Computed values

At the one-shot HSE06 on r2SCAN+rVV10 orbitals and geometries level, an m-Hf₀.₅Zr₀.₅O₂ (1̄11) slab in vacuum (P21/c, 6 cation layers) (Hf and Zr in alternate planes, with 2 H2O taken up on each face, doped with 2 N for O and 1 O vacancy per 44 Å² cell, dopants in the second cation layer at the face with the higher vacuum level before doping) (remark: not checked against measurements; sensitive to the arrangement of H; the k-mesh can miss a band edge) shows an ionisation energy (face with the higher vacuum level before doping) of 7.07 eV, an ionisation energy (face with the lower vacuum level before doping) of 6.82 eV, an electron affinity (face with the higher vacuum level before doping) of 2.56 eV, an electron affinity (face with the lower vacuum level before doping) of 2.31 eV and a calculated band gap (counting any surface states) of 4.51 eV.